According to one-shot HSE06 on r2SCAN+rVV10 orbitals and geometries, a substrate-free Hf0.5Zr0.5O2 film with a thickness of 6 cation layers, cut parallel to the (100) plane of the polar Pca21 crystal (polar axis [001], Hf planes alternating with Zr planes, NH-for-O substitution at a coverage of 2 per 26 Å² on each surface) (remark: not checked against measurements; the bare film is only metastable) has an energy change from the bare film (per O replaced by NH, taking up NH3 and giving off H2O, negative if favorable) of 1.021 eV. At the LDA on r2SCAN+rVV10 geometries level, a substrate-free HfO2 film with a thickness of 6 cation layers, cut parallel to the (100) plane of the polar Pca21 crystal (c-axis polarization, 4 H2O added to each side of the slab, in-plane cell area 25 Å²) (remark: the same calculation in r2SCAN+rVV10 missed its lab check; the bare film is only metastable) shows an energy change from the bare film (per H2O taken up, negative if favorable) of -1.465 eV. According to r2SCAN+rVV10, a substrate-free ZrO2 film with a thickness of 8 cation layers, cut parallel to the (101) plane of the polar Pca21 crystal (polarization along c, 1 Cl⁻ adsorbed on the positive surface and 1 H⁺ on the negative surface per 37 Å² cell) (remark: not checked against measurements; the bare film is only metastable) has an energy change from the bare film (per pair of charges put on the faces, taking up HCl, negative if favorable) of -3.874 eV.